Computed values

crystal & symmetry & method & remark & highest zone-center phonon frequency [cm⁻¹] \\
\hline
Al$_2$GaP$_2$Sb & I$\bar{4}$m2 & PET-OMat-S (machine-learned potential) & without LO-TO splitting & 393 \\
TiRu2Pt2Al3 & P4mm & DFT (PBEsol) & without LO-TO splitting & 422 \\
intermetallic Co$_2$Pt$_7$ & Fmmm & DFT (PBEsol) & without LO-TO splitting & 222 \\
intermetallic BaCaNi & P2$_1$/m & DFT (PBEsol) & without LO-TO splitting & 182 \\
intermetallic Ta$_7$Rh$_6$ & R$\bar{3}$m & DFT (PBEsol) & without LO-TO splitting & 324 \\
double perovskite CuIrSr$_2$O$_6$ & - & DFT (PBEsol) & not the ground state; without LO-TO splitting & 658 \\
LaFI2 & P63/mmc & SevenNet-0+D3(BJ) (machine-learned potential) & without LO-TO splitting & 205 \\
TiCoAs & Pnma & SevenNet-l3i5 (machine-learned potential) & without LO-TO splitting & 271 \\
ScHfCo2 & P4/mmm & DFT (PBEsol) & without LO-TO splitting & 269 \\
intermetallic CaMg$_2$Zn$_9$ & C2/m & PET-MAD-S 1.6 (machine-learned potential) & without LO-TO splitting & 255 \\
calcium gallium germanide Ca$_3$Ga$_2$Ge$_2$ & Immm & MACE-MPA-0 (machine-learned potential) & without LO-TO splitting & 236 \\
TaHf$_3$S$_2$Se$_6$ & P2/m & rVV10 & without LO-TO splitting & 296 \\
HfZr2MoC4 & C2/m & PET-OMat-S (machine-learned potential) & without LO-TO splitting & 675 \\
barium strontium silicide BaSrSi & Pnma & BLYP & without LO-TO splitting & 200 \\
barium magnesium gold silicide Ba$_2$MgAu$_6$Si & R$\bar{3}$m & SevenNet-0 (machine-learned potential) & without LO-TO splitting & 351 \\
intermetallic PdNiSn$_4$ & P4/mmm & DFT (PBEsol) & without LO-TO splitting & 175 \\